First-principles data

An O atom (bonded to 1 In, 2 Ga and 1 Zn at 1.85 to 2.44 Å) in In-Ga-Zn oxide (amorphous, 1:2:1 metal atomic ratio) (defect-free, melt-quenched sample 2) was studied in r2SCAN with semicore states (remark: such values missed their lab check; a learned potential made the glass), where its electric quadrupole coupling constant C_Q of the O-17 nucleus equals -3.32 MHz. Within HSE06 on r2SCAN geometries, an O atom (bonded to 3 In and 1 Ga at 1.88 to 2.44 Å) in a-InGaZnO4 (low density, 5.53 g/cc) (defect-free, melt-quenched sample 1) (remark: such values missed their lab check; a learned potential made the glass) is found to have an electric quadrupole coupling constant C_Q of the O-17 nucleus of 3.34 MHz. Within LAK on r2SCAN geometries, an O atom (bonded to 2 In and 1 Zn; 3.65 Å from the defect) at interstitial H (charge +1; as a hydroxyl; nearest metals In at 2.6 Å, In at 2.6 Å, In at 2.7 Å, In at 3.1 Å and In at 3.3 Å) in In-Ga-Zn oxide (amorphous, 3:1:2 metal atomic ratio) (remark: such values missed their lab check; a learned potential made the glass) is found to have an electric quadrupole coupling constant C_Q of the O-17 nucleus of 4.16 MHz. Within LAK on r2SCAN geometries, an O atom (bonded to 1 In, 1 Ga and 1 Zn; 3.13 Å from the defect) at interstitial H (charge -1; as H on metal; nearest metals Zn at 1.7 Å, In at 1.9 Å, In at 3.0 Å, In at 3.3 Å and Ga at 3.4 Å) in In-Ga-Zn oxide (amorphous, 3:1:1 metal atomic ratio) (remark: such values missed their lab check; a learned potential made the glass; usually not the lowest form at this charge) is found to have an electric quadrupole coupling constant C_Q of the O-17 nucleus of -3.01 MHz. An O atom (bonded to 3 In and 1 Ga at 1.92 to 2.43 Å) in amorphous In-Ga-Zn oxide (In:Ga:Zn = 10:1:1) (defect-free, quenched sample 2) was studied in HSE06 on r2SCAN geometries (remark: such values missed their lab check; a learned potential made the glass), where its electric quadrupole coupling constant C_Q of the O-17 nucleus equals 2.40 MHz. An O atom (bonded to 2 In and 1 Ga at 1.85 to 2.12 Å) in amorphous In-Ga-O with In:Ga = 1:1 (defect-free, melt-quenched sample 3) was studied in LAK on r2SCAN geometries (remark: such values missed their lab check; a learned potential made the glass), where its electric quadrupole coupling constant C_Q of the O-17 nucleus equals 5.76 MHz. Within HSE06 on r2SCAN geometries, an O atom (bonded to 2 Ga and 1 Zn at 1.82 to 1.97 Å) in In-Ga-Zn oxide (amorphous, 2:2:1 metal atomic ratio) (defect-free, melt-quenched sample 6) (remark: such values missed their lab check; a learned potential made the glass) is found to have an electric quadrupole coupling constant C_Q of the O-17 nucleus of 5.22 MHz. Within HSE06 on r2SCAN geometries, an O atom (bonded to 4 Ga; to 3 Ga without the defect; 2.28 Å from the defect) at an O vacancy holding two H (charge +2; as one H on metal and a hydroxyl; the missing O was bonded to 3 Ga; nearest metals Ga at 1.8 Å, Ga at 1.9 Å, Ga at 2.2 Å, Ga at 2.8 Å and Ga at 2.9 Å) in Ga2O3 in the amorphous phase (remark: such values missed their lab check; a learned potential made the glass) is found to have an electric quadrupole coupling constant C_Q of the O-17 nucleus of -3.95 MHz. Within HSE06 on r2SCAN geometries, an O atom (bonded to 4 In; 3.52 Å from the defect) at interstitial H (charge -1; as a hydroxyl; nearest metals In at 2.6 Å, In at 2.7 Å, In at 2.8 Å, In at 2.9 Å and In at 2.9 Å) in In2O3 in the amorphous phase (remark: such values missed their lab check; a learned potential made the glass; it may ionize in a larger cell; metals trap two of the electrons, and in HSE06 such forms are almost never as stable as charge +1; includes a lasting rearrangement of the glass) is found to have an electric quadrupole coupling constant C_Q of the O-17 nucleus of -3.25 MHz. An O atom (bonded to 3 In and 1 Ga; to 2 In and 1 Ga without the defect; 3.36 Å from the defect) at interstitial H (charge -1; as a hydroxyl; nearest metals Zn at 2.4 Å, Zn at 2.5 Å, In at 2.6 Å, In at 2.6 Å and In at 2.7 Å) in amorphous In-Ga-Zn oxide (In:Ga:Zn = 2:1:3) was studied in HSE06 on r2SCAN geometries (remark: such values missed their lab check; a learned potential made the glass; metals trap two of the electrons, and in HSE06 such forms are almost never as stable as charge +1; includes a lasting rearrangement of the glass), where its electric quadrupole coupling constant C_Q of the O-17 nucleus equals -1.78 MHz. An O atom (bonded to 1 In, 1 Ga and 2 Zn at 2.01 to 2.21 Å) in In-Ga-Zn oxide (amorphous, 1:3:6 metal atomic ratio) (defect-free, melt-quenched sample 4) was studied in LAK on r2SCAN geometries (remark: such values missed their lab check; a learned potential made the glass), where its electric quadrupole coupling constant C_Q of the O-17 nucleus equals -2.17 MHz. An O atom (bonded to 2 In, 1 Ga and 1 Zn; 2.83 Å from the defect) at an O vacancy holding two H (charge 0; as two H on metals; the missing O was bonded to 2 In and 1 Zn; nearest metals In at 2.1 Å, In at 2.1 Å, Zn at 2.2 Å, In at 3.2 Å and Zn at 3.2 Å) in amorphous In-Ga-Zn oxide (In:Ga:Zn = 5:1:3) was studied in HSE06 on r2SCAN geometries (remark: such values missed their lab check; a learned potential made the glass), where its electric quadrupole coupling constant C_Q of the O-17 nucleus equals 2.90 MHz. An O atom (neighbours Ga at 1.80 Å (which has 4 O), In at 2.05 Å (5 O), Zn at 2.18 Å (5 O); 2.7 Å from the defect) at interstitial H (charge -1; as H on metal; nearest metals Zn at 1.6 Å, Ga at 1.8 Å, Zn at 2.8 Å, Zn at 2.9 Å and Ga at 2.9 Å) in In-Ga-Zn oxide (amorphous, 1:3:2 metal atomic ratio) was studied in r²SCAN (remark: such values missed their lab check; a learned potential made the glass; usually not the lowest form at this charge), where its electric quadrupole coupling constant C_Q of the O-17 nucleus equals 5.24 MHz and its ηQ equals 0.54. Within HSE06 on r2SCAN geometries, an O atom (bonded to 1 In and 3 Ga; to 1 In and 2 Ga without the defect; 3.03 Å from the defect) at an O vacancy holding one H (charge -1; as H on metal; the missing O was bonded to 3 Ga; nearest metals Ga at 1.8 Å, Ga at 2.2 Å, Ga at 2.4 Å, Ga at 2.8 Å and Zn at 3.2 Å) in In-Ga-Zn oxide (amorphous, 1:4:1 metal atomic ratio) (remark: such values missed their lab check; a learned potential made the glass; it may ionize in a larger cell; metals trap two of the electrons, and in HSE06 such forms are almost never as stable as charge +1) is found to have an electric quadrupole coupling constant C_Q of the O-17 nucleus of 5.34 MHz. An O atom (bonded to 2 In and 2 Zn at 1.92 to 2.17 Å) in In-Ga-Zn oxide (amorphous, 4:2:3 metal atomic ratio) (defect-free, melt-quenched sample 2) was studied in r2SCAN with semicore states (remark: such values missed their lab check; a learned potential made the glass), where its electric quadrupole coupling constant C_Q of the O-17 nucleus equals 0.72 MHz. Within LAK on r2SCAN geometries, an O atom (bonded to 1 In, 1 Ga and 2 Zn; 3.79 Å from the defect) at interstitial H (charge +1; as a hydroxyl; nearest metals Zn at 2.6 Å, Ga at 2.7 Å, Zn at 2.8 Å, Zn at 2.8 Å and In at 2.9 Å) in In-Ga-Zn oxide (amorphous, 5:1:6 metal atomic ratio) (remark: such values missed their lab check; a learned potential made the glass) is found to have an electric quadrupole coupling constant C_Q of the O-17 nucleus of -1.81 MHz. Within r²SCAN, an O atom (bonded to 3 In; 3.08 Å from the defect) at an O vacancy holding one H (charge -1; as H on metal; the missing O was bonded to 1 In and 2 Ga; nearest metals Ga at 1.7 Å, Ga at 1.9 Å, In at 2.0 Å, In at 3.2 Å and Ga at 3.2 Å) in amorphous In-Ga-O with In:Ga = 3:1 (remark: such values missed their lab check; a learned potential made the glass; it may ionize in a larger cell; metals trap two of the electrons, and in HSE06 such forms are almost never as stable as charge +1) is found to have an electric quadrupole coupling constant C_Q of the O-17 nucleus of 5.31 MHz and a ηQ of 0.33. An O atom (neighbours Ga at 1.86 Å (which has 4 O), Zn at 2.07 Å (4 O), Zn at 2.09 Å (4 O), In at 2.19 Å (5 O); 2.15 Å from the defect) at an O vacancy (charge 0; the missing O was bonded to 1 In, 1 Ga and 1 Zn; nearest metals In at 1.9 Å, Zn at 2.0 Å, Ga at 2.0 Å, Zn at 3.2 Å and Zn at 3.3 Å) in In-Ga-Zn oxide (amorphous, 1:1:4 metal atomic ratio) was studied in LAK on r2SCAN geometries (remark: such values missed their lab check; a learned potential made the glass; it may ionize in a larger cell), where its electric quadrupole coupling constant C_Q of the O-17 nucleus equals -2.90 MHz and its ηQ equals 0.59. Within LAK on r2SCAN geometries, an O atom (bonded to 3 Ga; 3.26 Å from the defect) at an O vacancy holding two H (charge 0; as two H on metals; the missing O was bonded to 2 Ga and 2 Zn; nearest metals Zn at 1.8 Å, Ga at 2.0 Å, Ga at 2.1 Å, Zn at 2.3 Å and Ga at 3.3 Å) in amorphous Ga-Zn oxide (Ga:Zn = 5:1) (remark: such values missed their lab check; a learned potential made the glass) is found to have an electric quadrupole coupling constant C_Q of the O-17 nucleus of 5.42 MHz. An O atom (bonded to 1 In and 3 Zn; to 1 In and 4 Zn without the defect; 3.22 Å from the defect) at an O vacancy (charge +2; the missing O was bonded to 2 In and 2 Zn; nearest metals In at 1.6 Å, Zn at 2.8 Å, In at 2.8 Å, Zn at 3.2 Å and Zn at 3.2 Å) in amorphous In-Zn oxide (In:Zn = 1:3) was studied in r²SCAN (remark: such values missed their lab check; a learned potential made the glass; includes a lasting rearrangement of the glass), where its electric quadrupole coupling constant C_Q of the O-17 nucleus equals -2.20 MHz and its ηQ equals 0.42. An O atom (bonded to 3 In and 1 Ga at 1.90 to 2.31 Å) in In-Ga-Zn oxide (amorphous, 4:1:1 metal atomic ratio) (defect-free, melt-quenched sample 4) was studied in LAK on r2SCAN geometries (remark: such values missed their lab check; a learned potential made the glass), where its electric quadrupole coupling constant C_Q of the O-17 nucleus equals 2.14 MHz. An O atom (bonded to 3 In; 2.86 Å from the defect) at an O vacancy (charge 0; the missing O was bonded to 1 In and 2 Zn; nearest metals In at 1.7 Å, Zn at 1.7 Å, Zn at 2.6 Å, In at 3.5 Å and In at 3.6 Å) in amorphous In-Zn-O with In:Zn = 5:1 was studied in LAK on r2SCAN geometries (remark: such values missed their lab check; a learned potential made the glass), where its electric quadrupole coupling constant C_Q of the O-17 nucleus equals 4.69 MHz. An O atom (bonded to 2 In and 1 Zn; 3.14 Å from the defect) at an O vacancy holding two H (charge 0; as two H on metals; the missing O was bonded to 4 In; nearest metals In at 2.1 Å, In at 2.2 Å, In at 2.2 Å, In at 2.3 Å and Zn at 3.5 Å) in amorphous In-Zn-O with In:Zn = 1:1 was studied in LAK on r2SCAN geometries (remark: such values missed their lab check; a learned potential made the glass), where its electric quadrupole coupling constant C_Q of the O-17 nucleus equals 3.33 MHz. Within r²SCAN, an O atom (bonded to 1 In and 2 Ga; 2.79 Å from the defect) at interstitial H (charge -1; as a hydroxyl; nearest metals Zn at 2.5 Å, In at 2.6 Å, Ga at 2.6 Å, Zn at 2.6 Å and Zn at 2.7 Å) in In-Ga-Zn oxide (amorphous, 2:1:2 metal atomic ratio) (remark: such values missed their lab check; a learned potential made the glass; it may ionize in a larger cell; metals trap two of the electrons, and in HSE06 such forms are almost never as stable as charge +1) is found to have an electric quadrupole coupling constant C_Q of the O-17 nucleus of 5.42 MHz and a ηQ of 0.14.